Within r2SCAN, Hf2ZrTaN4 in P2/m is found to have an imaginary part of the dielectric constant due to interband transitions at 0.5 eV of 68, an imaginary part of the dielectric constant due to interband transitions at 0.75 eV of 51, an imaginary part of the dielectric constant due to interband transitions at 1 eV of 41, an imaginary part of the dielectric constant due to interband transitions at 1.25 eV of 17, an imaginary part of the dielectric constant due to interband transitions at 1.5 eV of 9.8 and an imaginary part of the dielectric constant due to interband transitions at 2 eV of 4.6. Within r2SCAN, IrCuZnGa in F-43m is found to have an imaginary part of the dielectric constant due to interband transitions at 0.5 eV of 40, an imaginary part of the dielectric constant due to interband transitions at 0.75 eV of 39, an imaginary part of the dielectric constant due to interband transitions at 1 eV of 23, an imaginary part of the dielectric constant due to interband transitions at 1.25 eV of 11, an imaginary part of the dielectric constant due to interband transitions at 1.5 eV of 5.8 and an imaginary part of the dielectric constant due to interband transitions at 2 eV of 7.8.